Compound & Space group & Functional & Bulk modulus [GPa] \\
\hline
Y$_{16}$Mo$_{15}$O$_{46}$(SO$_{2}$) & #1 & r2SCAN+U & 171 \\
magnesium mercury selenide (MgHgSe$_{2}$) & #122 & r2SCAN+rVV10 & 52 \\
praseodymium protactinium oxide (PrPa$_{2}$O$_{6}$) & #71 & r2SCAN meta-GGA & 200 \\
SrZrGe$_{2}$O$_{7}$ & #14 & r2SCAN+rVV10 & 89 \\
NaSrHfNbO$_{6}$ & #216 & r2SCAN meta-GGA & 185 \\
barium zirconium niobium oxide (Ba$_{4}$ZrNb$_{9}$O$_{18}$) & #139 & r2SCAN meta-GGA & 191 \\
scandium nickel telluride (Sc$_{7}$Ni$_{2}$Te$_{2}$) & #44 & r2SCAN meta-GGA & 77 \\
Be$_{15}$InSi$_{16}$As$_{32}$ & #82 & r2SCAN meta-GGA & 83 \\
Mg14AlSn & P-6m2 & r2SCAN meta-GGA & 43 \\
thulium copper tungsten oxide (TmCuW$_{2}$O$_{8}$) & #13 & r2SCAN meta-GGA & 116 \\
InSbTe$_{4}$ & #12 & r2SCAN+rVV10 & 46 \\
lanthanum iron germanide (LaFe$_{2}$Ge$_{2}$) & #139 & r2SCAN meta-GGA & 98 \\
calcium gadolinium telluride (CaGd$_{2}$Te$_{4}$) & #12 & r2SCAN+rVV10 & 31 \\
Cr$_{4}$GeS$_{8}$ & #216 & r2SCAN meta-GGA & 63 \\
niobium telluride (Nb$_{3}$Te$_{2}$) & #139 & r2SCAN+D4 & 59 \\
FeSi4P4 & P1 & r2SCAN+rVV10 & 123 \\
beryllium palladium selenide (Be$_{35}$PdSe$_{36}$) & #8 & r2SCAN meta-GGA & 58 \\
tantalum nickel arsenide (TaNiAs) & #62 & DFT (PBEsol) & 217 \\
intermetallic Ba$_{3}$PdCd$_{3}$ & #44 & DFT (PBEsol) & 26 \\
intermetallic Tc$_{4}$Al$_{3}$ & #139 & r2SCAN meta-GGA & 222 \\
double perovskite lanthanum zinc titanate & - & r2SCAN+rVV10 & 171 \\
Cu2CdIn2Se5 & Cm & r2SCAN meta-GGA & 59 \\
K$_{3}$SbO$_{4}$ & #13 & r2SCAN meta-GGA & 56 \\
yttrium silver sulfide (Y$_{3}$AgS) & #62 & r2SCAN meta-GGA & 69 \\
Mg(BF4)F & C2/c & r2SCAN+rVV10 & 40 \\
CuMg8Al15O32 & R-3m & r2SCAN meta-GGA & 199 \\
lanthanum zinc silicide (LaZn$_{3}$Si) & #107 & DFT (PBEsol) & 89 \\
Y$_{6}$C$_{2}$N & #12 & r2SCAN meta-GGA & 69 \\
copper niobium sulfide (Cu$_{5}$Nb$_{24}$S$_{40}$) & #8 & r2SCAN meta-GGA & 77 \\
hafnium niobium germanide (HfNbGe) & #139 & r2SCAN meta-GGA & 157 \\
rhodium germanide (Rh$_{3}$Ge$_{4}$) & #62 & r2SCAN meta-GGA & 162 \\
cesium lutetium zinc selenide (CsLuZnSe$_{3}$) & #63 & r2SCAN+rVV10 & 31 \\